{"compound": "AbC CaB-derived PtSSe/ZrS₂ bilayer with the upper PtSSe layer translated by 5/12 of the long diagonal, S-Pt-Se from the bottom", "system": "bottom-up stacking notation with anions in capitals, lattice-matched by strain, the AbC AbC registry lies at 1/3", "method": "r2SCAN+rVV10", "remark": "not checked against measurements", "E_rel (reference: AbC AbC stacking) [meV per unit cell]": 15.41, "distance from the top atomic plane of the lower layer to the bottom atomic plane of the upper layer [Å]": 2.974, "dipole potential step (upper vacuum relative to lower vacuum) [mV]": 671.1}
{"compound": "HfSSe-on-SnS₂ bilayer with the HfSSe layer ordered S-Hf-Se upward, in the intermediate stacking midway between AbC AbC and AbC BcA", "system": "atomic planes listed from the bottom, A/B/C for anions, layers strained to share one in-plane unit cell", "method": "r2SCAN+rVV10", "remark": "not checked against measurements", "E_rel (reference: AbC AbC stacking) [meV per unit cell]": 19.91, "distance from the top atomic plane of the lower layer to the bottom atomic plane of the upper layer [Å]": 3.182, "dipole potential step (upper vacuum relative to lower vacuum) [mV]": -23.1}
{"compound": "AbC CaB-derived ZrSSe/SnSe₂ bilayer with the upper ZrSSe layer translated by 1/6 of the long diagonal, Se-Zr-S from the bottom", "system": "bottom-up stacking notation with anions in capitals, lattice-matched by strain, the AbC AbC registry lies at 1/3", "method": "r2SCAN+rVV10", "remark": "not checked against measurements", "E_rel (reference: AbC AbC stacking) [meV per unit cell]": 51.55, "distance from the top atomic plane of the lower layer to the bottom atomic plane of the upper layer [Å]": 3.488, "dipole potential step (upper vacuum relative to lower vacuum) [mV]": 7.6}
{"compound": "a bilayer of BiTeCl (Cl-Bi-Te from the bottom) on BiTeCl (Te-Bi-Cl from the bottom) midway between AbC AbC and AbC BcA stacking", "system": "sites lettered from the bottom, anions in capitals", "method": "HSE06-D3(BJ) on r2SCAN+rVV10 geometries", "remark": "not checked against measurements; sensitive to the layer spacing, which this method didn't relax", "E_rel (reference: AbC AbC stacking) [meV per unit cell]": 27.45}